Calculated properties

Within HISS, interstitial O near the interface of amorphous ZrO2 on amorphous Al2O3 (2.7 Å into the amorphous ZrO2 from interface 1, bonded to 1 Al + 1 O at charge +2, bonded to 3 Al at charge -2) (remark: one site in one model; shallow levels aren't counted; includes a wider rearrangement of the stack; the defect moves or rebonds away from this site; its depth differs with its charge) is found to have a stable charge state at the a-ZrO2 VBM of 2 e and a stable charge state at the CBM of amorphous ZrO2 of -2 e.
O vacancy near the amorphous ZrO2/amorphous SiO2 interface (1.3 Å from interface 2 in a-ZrO2, coordinated by 3 Zr) was studied in HISS (remark: one site in one model; shallow levels aren't counted; the defect moves or rebonds away from this site; a nearby site is lower; a lower state of another sort isn't counted; a lower structure may be missing), where its stable charge state at the a-ZrO2 VBM equals 2 e and its stable charge state at the CBM of amorphous ZrO2 equals 0.00 e.